Computed values

FeCr₂S₄ (iron chromium sulfide) (Fd-3m), under uniaxial strain of +1% in the [001] direction by LDA → magnetic moment per atom 0.29 μB per atom; vs experimental value: unstrained FeCr2S4 (spinel, Fd-3m): saturation moment per atom 0.227 μB